Simulation summary

methylated amorphous SiO2 with 2.8 Si-CH3/nm² and 1.4 OH/nm² (model of SiOCH), ethanol adsorbed, 1.45 nm² cell | HSE06-D3(BJ)//r2SCAN+rVV10 (remark: not checked against measurements; one patch of a glass that a learned potential made; the slab may have a lower form) | adsorption energy for molecular (undissociated) adsorption, negative if favourable -0.78 eV